Computed values

MgZrPtAg (F-43m) by TPSS (remark: doubtful: it includes the strain energy of another functional's geometry) -> heat of formation -0.55 eV atom⁻¹
Ni2C (Pnnm) by r²SCAN -> cell volume per atom 9.3 Å3/atom